DFT results

crystal, symmetry, theory, r2SCAN high-frequency relative permittivity, experimental value
CaZnAsH, P3m1, r²SCAN, 9.25, -
K2Hg5Se6, "P1, no. 1", r²SCAN, 7.30, -
NaLi2NbSe4, "C2, no. 5", r²SCAN, 7.07, -
Cs2WO4, Pnma, r²SCAN, 2.66, -
Al2WO6, P-31m, r²SCAN, 4.84, -
sphalerite (zinc sulfide), -, r²SCAN, 5.43, electronic permittivity 5.1 (zinc blende)
Zn2GeSe4, "P-42m, no. 111", r²SCAN, 7.19, -
YSc2Se3I3, "Pmmn, no. 59", r²SCAN, 5.74, -
K3S3Cl, "Ama2, no. 40", r²SCAN, 2.92, -
PbSb2S4, R-3m, r²SCAN, 15.09, -
thenardite-type cadmium orthosilicate, -, r²SCAN, 3.66, -
CsNbWO6, "Cc, no. 9", r²SCAN, 4.61, -
TaBO4, I41/amd, r²SCAN, 4.78, -
barium thiocyanate, "C2/c, no. 15", r²SCAN, 3.19, -
K4MgCl6, "R-3c, no. 167", r²SCAN, 2.40, -
sodium tetrachloropalladate, "C2/m, no. 12", r²SCAN, 3.05, -